{"compound": "t-tellurium", "system": "(0001)-oriented surface, 10.0 Å film", "method": "PET-MAD-S 1.6 (machine-learned potential)", "surface energy [J m-2]": 0.4}
{"compound": "2H-WSSe", "space_group": "P63mc", "system": "sheet, 1 layer", "method": "DFT (LDA)", "remark": "doubtful", "ionisation energy [eV]": 6.0}